DFT results

With HSE06 hybrid DFT, we obtain for Zn on Ga's site next to a vacancy of As in zinc-blende GaAs (space group F-43m) (charge -1, spin 1/2, about Cs symmetry, nucleus: As with 4 Ga at 2.45 to 2.49 Å, 2.49 Å from the atom with the most spin) (remark: this charge is never the stable one; the isotropic part lacks core polarization; in a test radical the isotropic part was over 25% off the all-electron value) an isotropic hyperfine coupling to arsenic-75 of 123 MHz and a b(⁷⁵As) (anisotropic hf term, A∥ = a + 2b) of 15.6 MHz.